Simulation summary

| crystal | symmetry | system | theory | calculated energy gap [eV] | measured |
|---|---|---|---|---|---|
| monoclinic PbCdS₂O₆ | No. 6 | using the PbCdSe₂O₆ cell parameters | PBE0@PBE | 4.40 | - |
| trigonal CsAu₃Se₂ | No. 164 | (10-10) plane strained biaxially by -0.75% | HSE06@PBE | 2.03 | - |
| gamma′-Fe₄C | - | uniaxial strain ∥ [111]: +1.5% | RPBE | 0.00 | - |
| tetragonal Pt₅TlSi | No. 123 | under biaxial strain of +2.25% in the (001) plane, other dimensions fixed | AM05 | 0.00 | - |
| tetragonal ZnF₂ | - | uniaxial strain ∥ [001]: +1.5% | GGA-PBEsol | 3.35 | unstrained ZnF2 (P42/mnm): band gap = 7.0 eV |
| monoclinic SnGe₂Si₃N₈ | No. 6 | (001) plane strained biaxially by +3.6% | GLLB-SC | 3.72 | - |
| wurtzite GaAs | P63mc | - | GW (G₀W₀@PBE) | 0.98 | GaAs (zincblende, F-43m): band gap = 1.43 eV |
| orthorhombic LaZn₂ | No. 74 | - | GGA-PBEsol | 0.00 | - |